Calculated properties

## CsRbIn2Cl8 in I-4
r2SCAN+rVV10 results
mean Bader basin volume V_Bader of Cs: 36.5 Å³
mean Bader basin volume V_Bader of Rb: 28.0 Å³
mean Bader basin volume V_Bader of In: 16.4 Å³
mean Bader basin volume V_Bader of Cl: 35.1 Å³

## C28H20N2O4 in P-1
r2SCAN+rVV10 results
mean Bader basin volume V_Bader of C: 10.3 Å³
mean Bader basin volume V_Bader of H: 6.5 Å³
mean Bader basin volume V_Bader of O: 16.4 Å³
mean Bader basin volume V_Bader of N: 15.1 Å³

## V(NH3)3F3 in P21/c, monoclinic
r2SCAN+U+rVV10 results
mean Bader basin volume V_Bader of V: 8.2 Å³
mean Bader basin volume V_Bader of N: 16.2 Å³
mean Bader basin volume V_Bader of H: 3.1 Å³
mean Bader basin volume V_Bader of F: 15.5 Å³

## Y2GeSe in I41/amd
r2SCAN+rVV10 results
mean Bader basin volume V_Bader of Y: 16.0 Å³
mean Bader basin volume V_Bader of Ge: 34.7 Å³
mean Bader basin volume V_Bader of Se: 31.8 Å³

## Cs3RbV2Br9 in C2/m
r2SCAN+U+rVV10 results
mean Bader basin volume V_Bader of Cs: 39.8 Å³
mean Bader basin volume V_Bader of Rb: 26.7 Å³
mean Bader basin volume V_Bader of V: 11.3 Å³
mean Bader basin volume V_Bader of Br: 38.2 Å³

## TiPt2Zn in I4/mmm, tetragonal
r2SCAN meta-GGA results
mean Bader basin volume V_Bader of Ti: 9.1 Å³
mean Bader basin volume V_Bader of Pt: 19.2 Å³
mean Bader basin volume V_Bader of Zn: 11.1 Å³

## TaCoGe in Pnma, orthorhombic
r2SCAN meta-GGA results
mean Bader basin volume V_Bader of Ta: 14.1 Å³
mean Bader basin volume V_Bader of Co: 12.1 Å³
mean Bader basin volume V_Bader of Ge: 15.2 Å³

## CsYCoBr6 in C2
r2SCAN+U+rVV10 results
mean Bader basin volume V_Bader of Cs: 39.5 Å³
mean Bader basin volume V_Bader of Y: 14.7 Å³
mean Bader basin volume V_Bader of Co: 11.7 Å³
mean Bader basin volume V_Bader of Br: 39.3 Å³

## RbCr2RhO8 in C2/m
r2SCAN meta-GGA results
mean Bader basin volume V_Bader of Rb: 26.1 Å³
mean Bader basin volume V_Bader of Cr: 7.5 Å³
mean Bader basin volume V_Bader of Rh: 11.1 Å³
mean Bader basin volume V_Bader of O: 15.9 Å³

## Zr5Ga2Bi in I4/mcm, tetragonal
r2SCAN meta-GGA results
mean Bader basin volume V_Bader of Zr: 18.4 Å³
mean Bader basin volume V_Bader of Ga: 23.0 Å³
mean Bader basin volume V_Bader of Bi: 32.0 Å³

## HfZrNi4Ga2 in P-6m2, hexagonal
r2SCAN meta-GGA results
mean Bader basin volume V_Bader of Hf: 13.4 Å³
mean Bader basin volume V_Bader of Zr: 13.5 Å³
mean Bader basin volume V_Bader of Ni: 14.5 Å³
mean Bader basin volume V_Bader of Ga: 14.4 Å³

## ZrCuSiAs in P4/nmm, tetragonal
r2SCAN meta-GGA results
mean Bader basin volume V_Bader of Zr: 13.8 Å³
mean Bader basin volume V_Bader of Cu: 12.1 Å³
mean Bader basin volume V_Bader of Si: 18.4 Å³
mean Bader basin volume V_Bader of As: 20.3 Å³

## Sr3Sn2O7 in Cmcm, orthorhombic
r2SCAN meta-GGA results
mean Bader basin volume V_Bader of Sr: 16.8 Å³
mean Bader basin volume V_Bader of Sn: 9.4 Å³
mean Bader basin volume V_Bader of O: 14.4 Å³

## La5PtTe4 in I4/mmm, tetragonal
r2SCAN+rVV10 results
mean Bader basin volume V_Bader of La: 24.3 Å³
mean Bader basin volume V_Bader of Pt: 37.9 Å³
mean Bader basin volume V_Bader of Te: 41.7 Å³

## PdAl5 in I4/mcm
r2SCAN meta-GGA results
mean Bader basin volume V_Bader of Pd: 32.9 Å³
mean Bader basin volume V_Bader of Al: 13.6 Å³

## C22H40N6NiO2 in P-1
r2SCAN+rVV10 results
mean Bader basin volume V_Bader of N: 12.3 Å³
mean Bader basin volume V_Bader of H: 6.2 Å³
mean Bader basin volume V_Bader of Ni: 8.8 Å³
mean Bader basin volume V_Bader of C: 7.5 Å³
mean Bader basin volume V_Bader of O: 18.5 Å³

## RhF3 in Fd-3m, cubic
r2SCAN meta-GGA results
mean Bader basin volume V_Bader of Rh: 12.1 Å³
mean Bader basin volume V_Bader of F: 13.5 Å³

## SrEuTcH6 in F-43m, cubic
r2SCAN meta-GGA results
mean Bader basin volume V_Bader of Sr: 17.8 Å³
mean Bader basin volume V_Bader of Eu: 19.4 Å³
mean Bader basin volume V_Bader of Tc: 16.9 Å³
mean Bader basin volume V_Bader of H: 8.9 Å³

## FrKTe2 in P-62m, hexagonal
r2SCAN+rVV10 results
mean Bader basin volume V_Bader of Fr: 46.4 Å³
mean Bader basin volume V_Bader of K: 25.9 Å³
mean Bader basin volume V_Bader of Te: 57.0 Å³

## C15H17IO3 in P-1
r2SCAN+rVV10 results
mean Bader basin volume V_Bader of C: 9.4 Å³
mean Bader basin volume V_Bader of H: 6.4 Å³
mean Bader basin volume V_Bader of O: 16.6 Å³
mean Bader basin volume V_Bader of I: 32.9 Å³

## Pd5Te6 in C2/m, monoclinic
r2SCAN meta-GGA results
mean Bader basin volume V_Bader of Pd: 18.6 Å³
mean Bader basin volume V_Bader of Te: 28.1 Å³

## Ca2Au2Ga in C2/m, monoclinic
r2SCAN meta-GGA results
mean Bader basin volume V_Bader of Ca: 14.7 Å³
mean Bader basin volume V_Bader of Au: 33.6 Å³
mean Bader basin volume V_Bader of Ga: 19.7 Å³

## Cs2TlZrOF5 in I4mm, tetragonal
r2SCAN meta-GGA results
mean Bader basin volume V_Bader of Cs: 36.8 Å³
mean Bader basin volume V_Bader of Tl: 28.1 Å³
mean Bader basin volume V_Bader of Zr: 10.1 Å³
mean Bader basin volume V_Bader of O: 18.7 Å³
mean Bader basin volume V_Bader of F: 16.6 Å³

## Hf3Co2Pd2As4 in Pm
r2SCAN meta-GGA results
mean Bader basin volume V_Bader of Hf: 13.6 Å³
mean Bader basin volume V_Bader of Co: 12.5 Å³
mean Bader basin volume V_Bader of Pd: 18.4 Å³
mean Bader basin volume V_Bader of As: 20.4 Å³